DFT results

* non-crystalline InGaZnO4 with 6.9 surface OH per nm², reaction O-ZrCl3* + H2O → O-ZrCl2(OH)* + HCl (co-reactant's ligand exchange; following O-H* + ZrCl4 → O-ZrCl3* + HCl; the grafted Zr is bonded to one O and one OH of the surface), A = 1.16 nm² per surface cell: r2SCAN+rVV10 (remark: one patch of a glass that a learned potential made; the reference surface relaxed to a lower form) ΔE_ZPE of adsorption, prior to reaction 0.09 eV